When Na₄Cu₂O₃ in Cmcm is calculated with r2SCAN+U, the net magnetic moment is 0.00 μB/atom.

We ran DFT-r2SCAN on LaTiPt₆ in P4/mmm and found that its net magnetic moment is 0.00 μB/atom.

We ran DFT-r2SCAN on NiZn₂ in Cmmm and found that its net magnetic moment is 0.00 μB/atom.

When Ti5Ag2C3 in R-3m is calculated with DFT-PBEsol, the net magnetic moment is 0.00 μB/atom.

We ran DFT-HSE06 on Ti₄WO₁₁ in Pmm2 and found that its net magnetic moment is 0.00 μB/atom.

We ran DFT-r2SCAN on Ba₅C₂₄F₈ in P3 and found that its net magnetic moment is 0.00 μB/atom.

When MgSn₄Te₅ in I4/m is calculated with r2SCAN+rVV10, the net magnetic moment is 0.00 μB/atom.

When In₃S₂ in C2/m is calculated with DFT-r2SCAN, the net magnetic moment is 0.00 μB/atom.

When Ag₂Zn₂ThSiO₄(AsO₄)₂ in I4₁/acd is calculated with DFT-r2SCAN, the net magnetic moment is 0.00 μB/atom.

When Cs3Rb6Tl3Re12Te29Se in R3 is calculated with r2SCAN+rVV10, the net magnetic moment is 0.00 μB/atom.

When Ag₂NbMo₂Te₆ in C2/m is calculated with r2SCAN+rVV10, the net magnetic moment is 0.00 μB/atom.

When RbZnCl₃ in Pnma is calculated with r2SCAN+rVV10, the net magnetic moment is 0.00 μB/atom.

When Sc₃HfAs₄ in Pm3̄m is calculated with DFT-r2SCAN, the net magnetic moment is 0.00 μB/atom.

We ran DFT-r2SCAN on Li₁₁Pt₂Au₂ in P4/mmm and found that its net magnetic moment is 0.00 μB/atom.

When Cs₂AgVSe₄ in Fddd is calculated with r2SCAN+rVV10, the net magnetic moment is 0.00 μB/atom.

When KBaYWO₆ in P4/nmm is calculated with DFT-r2SCAN, the net magnetic moment is 0.00 μB/atom.

We ran r2SCAN+rVV10 on Li₃LaI₆ in C2/m and found that its net magnetic moment is 0.00 μB/atom.

We ran r2SCAN+rVV10 on WTeI in F4̄3m and found that its net magnetic moment is 0.00 μB/atom.

When ScNb₇Ni₂ in P4/mmm is calculated with DFT-r2SCAN, the net magnetic moment is 0.00 μB/atom.

When cubic spinel zinc orthogermanate is calculated with DFT-r2SCAN, the net magnetic moment is 0.00 μB/atom.

We ran DFT-r2SCAN on TiWRe₂ in R3̄m and found that its net magnetic moment is 0.00 μB/atom.

When CaIr₄Sn₂Sb₁₀ in P1 is calculated with r2SCAN+rVV10, the net magnetic moment is 0.00 μB/atom.

When Li₃La₃Bi₄ in I4̄3d is calculated with DFT-r2SCAN, the net magnetic moment is 0.00 μB/atom.

When Ca2HBr2F in P-4m2 is calculated with r2SCAN+rVV10, the net magnetic moment is 0.00 μB/atom.

When Li₂CaAl in Fm3̄m is calculated with DFT-r2SCAN, the net magnetic moment is 0.00 μB/atom.

When KYHf₃CN₄ in P6₃mc is calculated with DFT-r2SCAN, the net magnetic moment is 0.00 μB/atom.

We ran DFT-r2SCAN on Ba3In2Ge4 in P31m and found that its net magnetic moment is 0.00 μB/atom.

When NbAl₅ in P6₃22 is calculated with DFT-r2SCAN, the net magnetic moment is 0.00 μB/atom.

We ran r2SCAN+U on Ag₂Ni₃Mn₃FePt(AsO₄)₂(PO₄)₄ in P2 (remark: the magnetic order is undecided) and found that its net magnetic moment is 0.00 μB/atom.

When LiAg2O3 in Pmmn is calculated with DFT-r2SCAN, the net magnetic moment is 0.00 μB/atom.

When La₃AlO in Pm3̄m is calculated with DFT-r2SCAN, the net magnetic moment is 0.00 μB/atom.

When TaWNi₂B₂ in Pmn2₁ is calculated with DFT-r2SCAN, the net magnetic moment is 0.00 μB/atom.